{"formula": "K2Au2P2Se6", "sg": "C2/m", "xc": "r²SCAN + spin-orbit coupling", "remark": "The undoped crystal's own electrons and holes change the coefficient by 10 μV/K or more up to 10¹⁸ per cm³ at 900 K, and the second set's often at heavier doping and lower temperature too. Those values hang on the gap, and on giving electrons and holes the same relaxation time. r2SCAN usually makes a gap too narrow. HSE06 gives these bands a gap of 1.74 eV", "undoped electrical conductivity over relaxation time at 600 K [×10¹⁸ per Ω m s]": 5.2e-05, "undoped electrical conductivity over relaxation time at 900 K [×10¹⁸ per Ω m s]": 0.0052}